one-shot HSE06 on r2SCAN+rVV10 orbitals and geometries gives a vacuum-separated HfO₂ (100) slab containing 6 cation planes and constructed from the non-centrosymmetric orthorhombic structure (space group Pca2_1) (polar axis c, with 1 × (O replaced by 2 F) on each face per 25 Å² cell) (remark: not checked against measurements; the k-mesh can miss a band edge) an ionisation energy (mean of both faces) of 9.08 eV, an electron affinity (mean of both faces) of 2.79 eV and a calculated band gap (counting any surface states) of 6.29 eV.

one-shot HSE06 on r2SCAN+rVV10 orbitals and geometries predicts that a free-standing (111) slab of monoclinic (P21/c) Hf₀.₅Zr₀.₅O₂ with 5 cation layers (Hf and Zr in alternate planes, with 1 × (O replaced by 2 Cl) on each face per 49 Å² cell) (remark: this method missed its lab check; the k-mesh can miss a band edge) has an ionisation energy (from the bulk band edge, mean of both faces) of 9.05 eV.

one-shot HSE06 on r2SCAN+rVV10 orbitals and geometries gives a vacuum-separated ZrO₂ (111) slab containing 5 cation planes and constructed from the non-centrosymmetric orthorhombic structure (space group Pca2_1) (polar axis c, with 3 H2O taken up on each face and 1 × (H⁺ taken off on the positive face and H⁺ added on the negative face) per 46 Å² cell) (remark: this method missed its lab check; sensitive to the arrangement of H; the k-mesh can miss a band edge) an ionisation energy (from the bulk band edge, polarization's positive face) of 6.56 eV and an ionisation energy (from the bulk band edge, polarization's negative face) of 6.99 eV.